DFT results

A Ga atom (bonded to 5 O; 3.38 Å from the defect) at an O vacancy (charge +2; the missing O was bonded to 2 Ga and 1 Zn; nearest metals Ga at 2.3 Å, Zn at 2.6 Å, Ga at 3.0 Å, Ga at 3.4 Å and Zn at 3.4 Å) in non-crystalline InGaZnO₄ was studied in HSE06 on r2SCAN geometries (remark: such values missed their lab check; a learned potential made the glass), where its ⁷¹Ga C_Q equals 8.6 MHz.